DFT results

With r2SCAN+U, we obtain for Zn2FeF6 in C2/m a ρ_calc of 4.54 g/cm3 and a formation energy ΔEcp relative to the most competing phases of 35 meV atom⁻¹. Calculations on NaLiYScSeS3 in #160 with r2SCAN yield a ρ_calc of 3.36 g/cm3, a formation energy ΔEcp relative to the most competing phases of 26 meV atom⁻¹ and a cohesive energy (E_coh) of 4.80 eV per atom. Calculations on Mo2Tc5Ge2 in #63 with r2SCAN yield a ρ_calc of 10.59 g/cm3, a cohesive energy (E_coh) of 5.66 eV per atom and a density of states at the Fermi level of 0.578 per eV per atom. With rev-vdW-DF2, we obtain for Ge2SeS in #160 a ρ_calc of 4.88 g/cm3 and a formation energy ΔEcp relative to the most competing phases of 22 meV atom⁻¹. With r2SCAN, we obtain for NdAc3Be4O10 in #1 a ρ_calc of 7.88 g/cm3 and a formation energy ΔEcp relative to the most competing phases of 11 meV atom⁻¹. Calculations on RaSiO3 in #15 with r2SCAN yield a ρ_calc of 5.48 g/cm3, a formation energy ΔEcp relative to the most competing phases of -11 meV atom⁻¹ and a cohesive energy (E_coh) of 6.10 eV per atom. With r2SCAN, we obtain for Ti2W in #164 a ρ_calc of 9.48 g/cm3, a formation energy ΔEcp relative to the most competing phases of 47 meV atom⁻¹ and a density of states at the Fermi level of 1.02 per eV per atom. Calculations on V6O7 in #148 with r2SCAN yield a ρ_calc of 5.32 g/cm3, a formation energy ΔEcp relative to the most competing phases of 7 meV atom⁻¹ and a cohesive energy (E_coh) of 6.11 eV per atom. Calculations on CdZnSb4 in #76 with r2SCAN yield a ρ_calc of 5.49 g/cm3, a formation energy ΔEcp relative to the most competing phases of 11 meV atom⁻¹ and a cohesive energy (E_coh) of 2.19 eV per atom. With r2SCAN, we obtain for LiNb2Pd in #129 a ρ_calc of 7.50 g/cm3, a formation energy ΔEcp relative to the most competing phases of 25 meV atom⁻¹ and a density of states at the Fermi level of 0.73 per eV per atom. Calculations on Na2CrF4 in #14 with r2SCAN+U yield a ρ_calc of 3.26 g/cm3 and a formation energy ΔEcp relative to the most competing phases of 68 meV atom⁻¹. Calculations on Cu2WO4 in #141 with r2SCAN yield a ρ_calc of 5.93 g/cm3, a formation energy ΔEcp relative to the most competing phases of 103 meV atom⁻¹ and a cohesive energy (E_coh) of 5.31 eV per atom. Calculations on In2SnSe3 in #156 with r2SCAN+rVV10 yield a ρ_calc of 5.42 g/cm3, a formation energy ΔEcp relative to the most competing phases of 41 meV atom⁻¹ and a cohesive energy (E_coh) of 3.37 eV per atom. With r2SCAN, we obtain for CaLa5 in C2/m a ρ_calc of 5.38 g/cm3, a cohesive energy (E_coh) of 3.58 eV per atom and a density of states at the Fermi level of 1.317 per eV per atom. With r2SCAN, we obtain for RbMo3Te3 in P63/m a ρ_calc of 6.25 g/cm3 and a formation energy ΔEcp relative to the most competing phases of -77 meV atom⁻¹. Calculations on LuInS2 in #166 with r2SCAN yield a ρ_calc of 5.98 g/cm3, a formation energy ΔEcp relative to the most competing phases of 52 meV atom⁻¹ and a cohesive energy (E_coh) of 4.74 eV per atom.